Computed values

When a 2D sheet of Sb4S2SeTe3 (Cm) (2 ML) is calculated with HSE06+D3(BJ), the electron effective mass is 0.15 electron masses.
We ran hybrid DFT (HSE06) on a film with its surfaces parallel to the (101) planes of TaAs2 (about 10 Å thick, with phosphorus in place of the outermost arsenic) and found that its calculated band gap is 0.00 eV.
We ran HISS on SrSnS2(100) (Pmn21) (t_film = 6.2 Å) and found that its work function is 3.38 eV.
When a 2D sheet of ordered MoS0.6Se1.4 (Cm) (1L) is calculated with rVV10 (remark: doubtful), the ionization energy is 5.67 eV.
We ran hybrid DFT (HSE06) on Bi(Se) (site 2 of 2) in RbKLi2Se2 (P4mm) (site fraction 1/8) and found that its net spin moment of the cell is 1 μB and its largest spin moment on one atom is 0.402 μB.
When Sc(Cd) in chalcopyrite CdSnP2 (site fraction 1/8) is calculated with hybrid DFT (HSE06) (remark: doubtful: the moment doesn't fit the electron count, so bands are partly filled on this k-mesh), the calculated widest gap near the Fermi level is 1.235 eV, the calculated gap between filled and empty levels is 0.000 eV, the net spin moment of the cell is 0.750 μB and the largest spin moment on one atom is 0.270 μB. In experiments on undoped CdSnP2 (I-42d), the band gap is 1.2 eV.
When I(S) (site 1 of 6) in ordered ZnS0.75Se0.25 (Cm) (site fraction 1/12) is calculated with DFT (r2SCAN), the lattice constant a is 26.50 Å, the lattice constant b is 3.889 Å, the lattice constant c is 6.748 Å and the change in volume per atom is 3.309 %.
When MgCd2SSe2(010) (Cmc21) (t_film = 3.6 Å) is calculated with TASK, the electron affinity is 2.25 eV.
We ran HSEsol on the (110) surface of TiNb4Mo5 (P4/mmm) (9.0 Å film) and found that its density of states within about 0.2 eV of the Fermi level is 0.772 states/eV per atom.
When Zn substituting for Al (next to 2 Co and 6 Ru) in Ru2CoAl3 (Fmmm) (1 in 12) is calculated with optB86b-vdW, the density of states within about 0.4 eV of the Fermi level is 0.758 states/eV per atom.
We ran DFT (r2SCAN) on neutral Va(Ni) in MgScNi (P4/mmm) (24-atom cell, μ_i = μ_i(pure element)) and found that its formation energy is 1.19 eV.
When a film with its surfaces parallel to the (110) planes of MnFeAl2 (about 8 Å thick, with titanium in place of the outermost aluminum) is calculated with DFT (r2SCAN) (remark: doubtful), the work function is 4.49 eV.
We ran hybrid DFT (HSE06) on Li(Ge) in orthorhombic CuGeO3 (site fraction 1/6) (remark: not the ground state; doubtful: it includes the strain energy of another functional's geometry) and found that its substitution energy is 5.62 eV.
We ran PET-OMat-S (machine-learned potential) on MgHg5SeTe5 (Cm) and found that its shear modulus (Hill average) is 13.38 GPa, its Young's modulus (Hill average) is 35.38 GPa and its Poisson's ratio (Hill average) is 0.322.
When Pt(Al) in B2 PdAl (Pm-3m) (12.5% Pt-doped) is calculated with sX-LDA, the density of states within about 0.4 eV of the Fermi level is 0.286 states/eV per atom.
When Rh4CoGa5(110) (P4/mmm) (t_film = 6.3 Å) is calculated with DFT-PBEsol, the surface energy is 1.57 J/m².
When neutral Va(Sc) (site 2 of 2) in ordered Sc0.4In0.6N (R3m) (30 atoms/cell) is calculated with PBEsol+SOC, the net spin moment of the cell is 2.998 μB, the largest spin moment on one atom is 0.521 μB and the largest orbital moment on one atom, in size is 0.003 μB.
When AgBC4N4 (P-43m) is calculated with HSE03, the calculated widest gap near the Fermi level is 5.838 eV and the calculated gap between filled and empty levels is 5.838 eV.
We ran SOGGA on Zr(Ta) (site 1 of 2) in TaRh (Pmma) (site fraction 1/12) and found that its density of states within about 0.4 eV of the Fermi level is 0.851 states/eV per atom.
We ran r2SCAN-L on BaNb4O6 (P4/mmm) and found that its density of states within about 0.4 eV of the Fermi level is 0.254 states/eV per atom.
When Pu2Pt(001) (Pnma) (t_film = 9.2 Å) is calculated with DFT-PBEsol, the work function is 3.07 eV.
When Ta7Mo (P4/mmm) is calculated with DFT-PBEsol, the density of states within about 0.4 eV of the Fermi level is 1.185 states/eV per atom.
We ran DFT (r2SCAN) on N(B) in Ta2Co6B (Fm-3m) (site fraction 1/4) and found that its lattice constant a is 7.353 Å, its mean distance from the doped site to its 6 nearest neighbours is 1.842 Å and its change in volume per atom is 0.125 %.
When Sc4PtNi3(11-20) (R-3m) (t_film = 4.5 Å) is calculated with HSE12s, the calculated band gap is 0.00 eV.
We ran r2SCAN+D3(BJ)-ATM on Cu(Ag) in LaPd4Ag2 (I4/mmm) (site fraction 1/8) and found that its substitution energy is 0.10 eV.
We ran DFT (r2SCAN) on a 2D sheet of InSb2Se (R3m) (1L) (remark: doubtful) and found that its work function is 5.48 eV.
We ran WC on neutral Va(Rh) in Rh2Ga5 (P-1) (28 atoms/cell) and found that its density of states within about 0.4 eV of the Fermi level is 0.269 states/eV per atom.
When GaAl2AsSb2 (Cm) is calculated with DFT (r2SCAN), the calculated widest gap near the Fermi level is 1.085 eV and the calculated gap between filled and empty levels is 1.085 eV.
When LaY5As6 (C2/m) is calculated with DFT (r2SCAN), the density of states within about 0.4 eV of the Fermi level is 0.079 states/eV per atom.
When a neutral Tl vacancy in Tl2SeBr6 (I4/m) (36-atom cell) is calculated with hybrid DFT (HSE06), the calculated widest gap near the Fermi level is 2.389 eV and the calculated gap between filled and empty levels is 0.000 eV.
When Ge(P) in BaFe2P2O8 (R-3) (site fraction 1/8) is calculated with r2SCAN+rVV10, the net spin moment of the cell is 33 μB.
When neutral Va(S) (site 2 of 7) in NbMo3S7Se (Cm) (24-atom cell, μ_i = μ_i(pure element)) is calculated with HSE06+D3(BJ) (remark: doubtful: it includes the strain energy of another functional's geometry), the formation energy is 3.95 eV.